Computed values

We ran DFT-r2SCAN on AgPtO2 [P2/m] and found that its VB1–VB2 splitting is 0.20 eV. When suanite (magnesium pyroborate) is calculated with DFT-r2SCAN, the VB1–VB2 splitting is 0.00 eV. We ran r2SCAN+rVV10 on C15H17BrO3S [P-1] and found that its VB1–VB2 splitting is 0.18 eV. When Ba3Al2Se6 [C2/c] is calculated with r2SCAN+rVV10, the VB1–VB2 splitting is 0.15 eV. We ran DFT-r2SCAN on NaPbP3O9 [P-1] and found that its VB1–VB2 splitting is 0.13 eV. When C14H12BrNO2 [Pc] is calculated with r2SCAN+rVV10, the VB1–VB2 splitting is 0.00 eV. We ran DFT-r2SCAN on CaAcPH2 [Cmcm] and found that its VB1–VB2 splitting is 0.45 eV. We ran r2SCAN+rVV10 on ordered Mg0.5Cd0.5Te [P-4m2] and found that its VB1–VB2 splitting is 0.00 eV. We ran DFT-r2SCAN on HP-KB3O5 [C2/c] and found that its VB1–VB2 splitting is 0.06 eV. We ran r2SCAN+rVV10 on Ba5As2O2 [Fmmm] and found that its VB1–VB2 splitting is 0.00 eV. We ran r2SCAN+rVV10 on RbNaAgCl3 [P21/m] and found that its VB1–VB2 splitting is 0.07 eV. We ran r2SCAN+rVV10 on LiTl3Te2Se6 [C2/m] and found that its VB1–VB2 splitting is 0.62 eV. We ran r2SCAN+rVV10 on AuInS2 [P21] and found that its VB1–VB2 splitting is 1.04 eV. When BaCu2P2S6 [P-1] is calculated with DFT-r2SCAN, the VB1–VB2 splitting is 0.16 eV. We ran r2SCAN+rVV10 on C16H12N2O2 [P2_1/c] and found that its VB1–VB2 splitting is 0.00 eV. When AgCd2GaSe4 [I-42m] is calculated with r2SCAN+rVV10, the VB1–VB2 splitting is 0.10 eV. When Ba8RhP3Br4 [R-3m] is calculated with r2SCAN+rVV10, the VB1–VB2 splitting is 0.03 eV. When Li6AsP [P-6m2] is calculated with DFT-r2SCAN, the VB1–VB2 splitting is 0.00 eV. When K2NaO(NO2) [I4cm] is calculated with DFT-r2SCAN, the VB1–VB2 splitting is 0.00 eV. When Na2ZrTeS2 [C2/m] is calculated with DFT-r2SCAN, the VB1–VB2 splitting is 0.50 eV. When CsGaThS4 [P2_1/m] is calculated with r2SCAN+rVV10, the VB1–VB2 splitting is 0.38 eV. We ran r2SCAN+rVV10 on Na3LaS3 [R-3] and found that its VB1–VB2 splitting is 0.09 eV. When CsSrCuBr4 [P2_1/m] is calculated with r2SCAN+rVV10, the VB1–VB2 splitting is 0.00 eV. We ran DFT-r2SCAN on LaMg2VN4 [Pmn2_1] and found that its VB1–VB2 splitting is 0.00 eV. When K2Ca2BiSb [P4mm] is calculated with r2SCAN+rVV10, the VB1–VB2 splitting is 0.00 eV. We ran r2SCAN+rVV10 on C3H8NNaO6S [P2_1/c] and found that its VB1–VB2 splitting is 0.00 eV. When V2O3(SO4)2 [P21/c] is calculated with DFT-r2SCAN, the VB1–VB2 splitting is 0.00 eV. We ran DFT-r2SCAN on Fr2NaAlF6 [R-3m] and found that its VB1–VB2 splitting is 0.00 eV. When IrPCl2 [P3m1] is calculated with r2SCAN+rVV10, the VB1–VB2 splitting is 0.00 eV. We ran r2SCAN+rVV10 on Ba2Cu2Te2S [C2/m] and found that its VB1–VB2 splitting is 0.01 eV. When Ca2MgMoO6 [P2_1/c] is calculated with DFT-r2SCAN, the VB1–VB2 splitting is 0.00 eV. We ran DFT-r2SCAN on CaZn(CO3)2 [R-3] and found that its VB1–VB2 splitting is 0.17 eV.